Simulation summary

r2SCAN+rVV10 run on bare Cu(111), surface Cu atom (bonded to 9 Cu, and to C and Al of the adsorbate; 0.2 Å above the adsorbate-free surface's top heavy atom) beside intact adsorbed AlMe3, coverage 1.14 per nm² finished: minimum bond distance r_min(Cu–Cu) = 2.55 Å, longest Cu–Cu bond length = 2.66 Å, bond length between surface Cu and adsorbate C = 2.18 Å, bond length between surface Cu and adsorbate Al = 2.52 Å